Computed values

Formula, Space group, Case, Method, Remark, Result
Nb in place of one Ti atom 2.8 Å below the Si/Ti-terminated C54-TiSi2(131) surface, -, axes a < b < c, rev-vdW-DF2, this method missed its lab check on pure metals, "substitution energy E_sub (Nb on the Ti site, elemental solid reference states) 0.02 eV; solute segregation energy (zero at the corresponding site 4.6 Å deep, negative where this site is more stable) 0.00 eV"
VN, "P-6m2, hexagonal", Ir_{i} diffusion, PBEsol on r2SCAN geometries, not checked against measurements; a lower path may be missing, migration barrier E_m (∥ [001]) 0.99 eV; upper bound on the 3D migration barrier 1.31 eV; highest saddle-point energy along the Ir diffusion path relative to bulk Ir 14.48 eV
second transition state in the aqueous oxidation of the Si-P bond of SiH2(OH)-PH2 (a cluster model of phosphorus-doped silicon) by H2O2 with HCl, -, "3 further explicit waters, etchant at 1 mol/L, its parts already together, multistep oxidation; at this point: P-O forms, Si-P breaks, O-O breaks and H transfer", ωB97M-V/SMD//B3LYP-D4, -, WBI(Si–P_leaving) 0.71; central Si atomic charge (IAO) 1.08 e; IAO atomic charge on the departing P atom -0.19 e
"amorphous mixed oxide of indium, gallium and zinc in the atomic proportions 2:3:1", -, "Ga atom (neighbours O at 1.81, 1.83, 1.83 and 1.84 Å; nearest metal In at 2.94 Å; 3.94 Å from the defect) at an O vacancy (charge +2; the missing O was bonded to 1 In and 2 Ga; nearest metals Ga at 2.2 Å, In at 2.2 Å, Ga at 2.8 Å, Zn at 3.0 Å and In at 3.1 Å)", DFT-r2SCAN, "not checked against measurements; a learned potential made the glass; without the cell's charged background, about 0.2 eV higher per unit of positive charge; with the core hole its sign may differ", initial-state Ga 1s binding energy relative to the average for gallium in the defect-free film -0.22 eV; defect-induced initial-state shift in the Ga 1s binding energy of the same atom -0.43 eV
the reaction 2 Mo(C6H6)2(g) + 1/2 (CH3)2NNH2(g) → Mo2N(s) + 4 C6H6(g) + CH4(g), -, -, rev-vdW-DF2, "this method missed its lab check, putting depositions too far uphill", ZPE-uncorrected reaction energy (electronic energies only) -4.94 eV; reaction free energy at 200 °C with each gas at 1 bar -6.89 eV; reaction free energy at 300 °C with each gas at 1 bar -7.27 eV; reaction free energy at 400 °C with each gas at 1 bar -7.65 eV
α-cristobalite SiO2(101) surface with 4.9 single silanol groups/nm², -, "reaction O-SiMeCl2* + NH3 → O-SiMeCl(NH2)* + HCl (co-reactant's ligand exchange; following O-H* + SiMeCl3 → O-SiMeCl2* + HCl; the grafted Si is bonded to one O of the surface), in-plane supercell area of 1.63 nm²", rev-vdW-DF2//r2SCAN+rVV10, not checked against measurements, "adsorption energy E_ads of the reactant (negative = exothermic) -0.74 eV; E(separated products) − E(separated reactants) 0.14 eV; reaction energy from separated reactants to separated products at the most favorable site found 0.09 eV; reaction energy ΔE_r before product desorption, referenced to the separated reactants -0.30 eV; E_des of the gas-phase product 0.44 eV"
bare Co(0001) substrate, -, "ordered monolayer of the alkyne C8H6 (R-C≡CH → RCC* + ½ H2, R = phenyl), 3.17 molecules/nm², 1 per cell", optB88-vdW on rev-vdW-DF2 geometries, not checked against measurements; noisy by about 0.05 eV, work function of the surface without the monolayer 5.24 eV
solid Nb(C9H18N)4 (C9H18N has SMILES CC(C)(C)C(=[N-])C(C)(C)C), -, "molecular crystal, space group Pnna, 4 formula units per primitive cell", rev-vdW-DF2, this method missed its lab check on differences between like compounds; this functional's sublimation energies depend on the pseudopotentials, sublimation energy excluding zero-point and thermal contributions 176.4 kJ mol⁻¹; approximate solid-to-gas enthalpy change at 298 K (static energy change − 2RT) 171.5 kJ mol⁻¹; E(unrelaxed isolated molecule) − E(crystal per molecule) 179.0 kJ mol⁻¹; molecular relaxation energy (gas-phase minimum minus isolated molecule at its crystal geometry) -2.6 kJ mol⁻¹
c-In2O3, -, "vacancy-Ga pair (V_{In}–Ga_{In}), In sites with 6 O ligands, mean bond length 2.18 Å, and 6 O ligands, mean bond length 2.19 Å, net spin moment 1 μB when the charge is -2 and 0 μB when it is -3, metastable geometry at charge -2", HISS, one charge is never the lowest (negative U); such values missed their lab check, vertical photoionisation energy for electron release from charge state -3 2.55 eV
"CH3CH2CH3* → CH3CH2CH2* + H* on η2-CuAl(001) (Al/Cu-terminated, axis convention b < c < a)", -, -, harmonic transition-state theory on RPBE//rev-vdW-DF2, -, "log10(k_rev/s⁻¹) at 300 °C, per site at unit coverages 0.8; log₁₀ of the surface reaction probability per collision from the gas phase at 300 °C -16.7"
"amorphous mixed oxide of indium, gallium and zinc in the atomic proportions 3:2:1", -, "O atom (bonded to 2 In and 1 Ga; 3.78 Å from the defect) at interstitial H (charge -1; as H on metal; nearest metals In at 1.9 Å, In at 1.9 Å, Zn at 2.3 Å, In at 2.7 Å and Ga at 3.3 Å)", LAK on r2SCAN geometries, such values missed their lab check; a learned potential made the glass; usually not the lowest form at this charge, NQCC C_Q for ¹⁷O 5.50 MHz
CrSi2, "P6_222, hexagonal", "C40, tension ∥ [10-10], all other σ_ij = 0", DFT-r2SCAN, -, true tensile stress at 15% strain 27.1 GPa; true tensile stress at 16.2% strain 26.8 GPa; true tensile stress at 17.5% strain 26.0 GPa
inward diffusion of P at the Co/Si-terminated CoSi2(110) surface, -, "1.2 P atoms/nm², from its most stable site up to 2.15 Å deep to that 2.15 to 4.3 Å deep", BEEF-vdW on rescaled rev-vdW-DF2 geometries, "not checked against measurements; the saddle leads to a state with a displaced host atom; not the effective barrier, as the route passes a lower minimum that would trap the atom", "transition-state energy relative to the initial state, excluding zero-point energy 0.10 eV"
acid ionization [Fe(C2O4)(H2O)4](aq) ⇌ H⁺(aq) + [Fe(C2O4)(OH)(H2O)3]⁻(aq), -, "ligand, in any protonation state: oxalate", PBE0-D3(BJ)/SMD//B3LYP-D4 with 12 explicit outer waters, the same calculation in ωB97M-V/SMD missed its lab check; the method's mean absolute error on like measurements is 2.2 log units, acidity constant pK_a at 25 °C 6.1
4H-SiC, "P6_3mc, hexagonal", "vacancy-N pair (V_{C}–N_{C}), first defect on the hexagonal (h) and second on the cubic (k) C site, net magnetic moment 1 μB when the charge is +2 and 0 μB when it is +1", DD-r2SCAN, a lower electronic state was found; the pair isn't bound at some charges; such values missed their lab check, PL band width W(0 K) for hole capture by the +1 state 0.41 eV
WN, "Pm-3m, cubic", "Be substituting for W (Be_{W}), Δμ_i ≤ 0 and vacancy E_f ≥ 0 as the only bounds on the rich limits, no limits from other compounds", PBEsol on r2SCAN geometries, not checked against measurements, "defect formation energy of dissolved Be, W-rich chemical potentials, bulk Be reference 2.11 eV; defect formation energy of dissolved Be, N-rich chemical potentials, bulk Be reference 1.01 eV"
cleavage of the Si–O bond by aqueous F⁻ in the SiF3-OSi(OH)3 cluster model of SiO2, -, "extra explicit waters: 2, etchant: 1 M, mechanism: associative", ωB97M-V/SMD//B3LYP-D4, "this method missed its lab check; no saddle was found, so a constrained structure stands in for it", electronic energy of transition state 1 (silicon–fluorine bond formation) referenced to the infinitely separated reactants -66.8 kJ mol⁻¹
polar orthorhombic (Pca21) Hf0.5Zr0.5O2 with Ba on 6.25% of the cation sites and compensating vacancies on 3.12% of the O sites, -, "(111) film at 0% biaxial strain, one quasi-random Hf15Zr15Ba2O62 cell", DFT (LDA), not checked against measurements, unit-cell parameter a 5.240 angstrom; b 4.991 angstrom; c-axis lattice parameter 5.066 angstrom
"amorphous mixed oxide of indium, gallium and zinc in the atomic proportions 1:3:6", -, "Ga atom (bonded to 4 O; 3.65 Å from the defect) at interstitial H (charge -1; as a hydroxyl; nearest metals Zn at 2.5 Å, Ga at 2.5 Å, Zn at 2.5 Å, Ga at 2.7 Å and Zn at 3.0 Å)", DFT-r2SCAN, "not checked against measurements; a learned potential made the glass; metals trap two of the electrons, and in HSE06 such forms are almost never as stable as charge +1; includes a lasting rearrangement of the glass; without the cell's charged background, about 0.2 eV higher per unit of positive charge; with the core hole its sign may differ", initial-state Ga 1s binding energy relative to the average for gallium in the defect-free film -0.02 eV; defect-induced initial-state shift in the Ga 1s binding energy of the same atom -0.10 eV
"Cr on the Hf sublattice at the 180° domain boundary on (010) in polar orthorhombic Hf0.5Zr0.5O2 (Pca2_1, No. 29)", -, "Pbca-like DW, reversed tetragonal mode, in-register polar layers, c-layered cations, q = -1, defect at nonpolar parent position (0, 0, 0), A_DW = 53 Å² per defect", r2SCAN on r2SCAN+rVV10 geometries, "not checked against measurements; uncorrected for its images' field, which can attract the wall", energy of attraction between the defect and the domain wall (negative if they repel) 0.013 eV; abs(E_domain 1 − E_domain 2) of the defect 0.000 eV
baddeleyite-type HfO2, -, "Sr-S pair (Sr_{Hf}–S_{O}), charge -1, spin 1/2, on the O site with 3 Hf at a mean 2.08 Å, about C1 symmetry, nucleus: Hf with 7 O at 2.06 to 2.25 Å and 1 S at 2.73 Å, 2.73 Å from the atom with the most spin", DFT-HSE06, this charge is never the stable one, Voronoi spin population of the atom -0.007 electrons; d-orbital spin population in the atom's PAW sphere -0.006 electrons
monoclinic ZrO2, -, "La-Al pair (La_{Zr}–Al_{Zr}), charge -1, spin 1/2, about C1 symmetry, nucleus: Al with 6 O at 1.86 to 2.16 Å, part of the defect, 1.88 Å from the atom with the most spin", DFT-HSE06, this charge is never the stable one; the isotropic part lacks core polarization, ²⁷Al Fermi contact coupling A_iso -12.5 MHz; axial part b of the aluminum-27 hyperfine interaction (A∥ = A_iso + 2b) 0.83 MHz
an extra Sb atom in amorphous SiBCN with 8% H, -, mean over cells' lowest sites, PBEsol on r2SCAN geometries, not checked against measurements; the glass is a bond-switching model; the guest binds to a flaw of the glass in some cells; this method may prefer other sites; inside a band, charge-state transition level (+4/+3) referenced to the VBM -1.36 eV
the reaction Al(CH3CH(CH2)CH3)2(CH3)* → Al(CH3CH(CH2)CH3)(CH3)* + CH3CH(CH2)CH3* on Al-terminated D023-ZrAl3(110), -, -, optB88-vdW//rev-vdW-DF2, this method puts whole depositions too far uphill, reaction energy with each species adsorbed separately -0.11 eV
polar orthorhombic (Pca21) HfO2 with Ba on 3.12% of the cation sites and Mo on 3.12% of the cation sites, -, "stress-free, one quasi-random Hf30BaMoO64 cell, uniform polarization reversal with the polar and spacer layers swapping roles", DFT-PBEsol, not checked against measurements, "ΔE(reversed − initial), same dopant site occupancy 1.5 meV per formula unit; half of the polarisation reversal 2P_s along the c-axis 52.9 μC cm⁻²"
Ga2O3 in the amorphous state, -, "Ga atom (bonded to 4 O; 3.05 Å from the defect) at an O vacancy holding one H (charge -1; as H on metal; the missing O was bonded to 3 Ga; nearest metals Ga at 1.7 Å, Ga at 1.7 Å, Ga at 2.0 Å, Ga at 3.3 Å and Ga at 3.3 Å)", DFT-r2SCAN, "such values missed their lab check; a learned potential made the glass; metals trap two of the electrons; the sign means little, as η is near 1", ⁷¹Ga quadrupole coupling constant (C_Q) -21.0 MHz; η_Q 0.90
oxidation of the Si-Si bond in the SiH3-SiH3 cluster (a model for silicon) by H2O2 in aqueous medium, -, "stepwise oxidative pathway, 1 M etchant, 2 added explicit waters", DLPNO-CCSD(T)/CBS//B3LYP-D4 plus ωB97M-V/SMD solvation, this method missed its lab check, "free energy of activation ΔG_act (25 °C, max. rise from reactants or any prior minimum) 127.6 kJ mol⁻¹; log10 of the per-bond transition state theory rate in s⁻¹ at 25 °C in 1 M etchant -9.6"
formation of Hf(OH)(OOH)(OSiH3)2 and SiH3(OH) from H2O2 and Hf(OH)(OSiH3)3 in aqueous solution, -, "1 M in pure H2O, no dissociation, no explicit solvent waters", ωB97M-V/SMD//B3LYP-D4, checked against only a few measurements, Gibbs free energy of reaction at 25 °C 12.3 kJ mol⁻¹; Δ_rE (electronic) 12.7 kJ mol⁻¹
"HO2⁻ cleavage of the Si–N bond in Si(NHSiH3)3–NH2 (Si3N4 cluster model) in aqueous solution, without O–O bond scission", -, "extra explicit waters: 3, etchant: 1 M, mechanism: associative", r2SCAN-D4/SMD//B3LYP-D4, "this method missed its lab check; in ωB97M-V/SMD it lies below a neighboring minimum, so is no barrier from that side", "G_rel of the 3rd TS (Si-N bond-breaking step, T = 25 °C, zero at isolated reactants) 4.2 kJ mol⁻¹"
"aqueous conversion of [Zr(C4H5NO4)(OH)2(H2O)2] (pentagonal bipyramidal, singlet, ligand bound by 1 amine N and 2 carboxyl O) to [Zr(C4H5NO4)(OH)2(H2O)3] (dodecahedral, singlet, ligand bound by 1 amine N and 2 carboxyl O)", -, "balanced by liquid water; ligand, in any protonation state: iminodiacetate", PBE0-D3(BJ)/SMD//B3LYP-D4 with no outer waters, not checked against measurements, standard Gibbs energy difference (products − reactants) at 25 °C 26.3 kJ mol⁻¹
amorphous oxide of In and Ga in the atomic ratio 1:5, -, "O atom (bonded to 3 Ga; 3.78 Å from the defect) at an O vacancy holding two H (charge +2; as one H on metal and a hydroxyl; the missing O was bonded to 3 Ga; nearest metals Ga at 1.9 Å, Ga at 2.2 Å, Ga at 2.3 Å, In at 3.5 Å and Ga at 3.7 Å)", HSE06 on r2SCAN geometries, such values missed their lab check; a learned potential made the glass, NQCC C_Q for ¹⁷O 6.25 MHz
interstitial O in amorphous In-Ga-Zn oxide (In:Ga:Zn = 3:1:2), -, "at a site where it rests at charge 0 as a peroxide ion, with O bonded to Zn at 1.93 Å, In at 2.44 Å, and O bonded to In at 2.27 Å, In at 2.31 Å, In at 2.32 Å", DD-PBE0, "a learned potential made the glass; not checked against measurements, and a related check on crystals missed; a single hole may be bound too weakly; one site in one model; includes a lasting rearrangement of the glass; a lower form of another sort isn't counted", correlation energy U including structural relaxation -0.96 eV